DFT results

LiCu(SO4)(OH) (P21/m)
functional: r2SCAN
local magnetic moment on Cu: 0.70 Bohr magnetons

SrBiFeO<sub>4</sub> (#11)
functional: r²SCAN+U
calculated direct band gap: 2.97 eV
calculated band gap with SOC: 2.76 eV

Ra2MnThO6 (Fm-3m)
functional: r²SCAN+U shifted to the HSE06 gap
lowest photon energy with direct absorption coefficient α<sub>dir</sub> ≥ 10 μm⁻¹: 3.84 eV
direct contribution to the absorption coefficient at 589 nm: 0.00 per μm
theoretical maximum power conversion efficiency of a 0.5 μm thick solar cell from direct absorption: 0.2 %

Ruddlesden-Popper Sr<sub>2</sub>MnO<sub>4</sub>
functional: r²SCAN+U
hole effective mass in the ab plane: 3.7 m_0
m<sub>h</sub>* along c: 1.3 m_0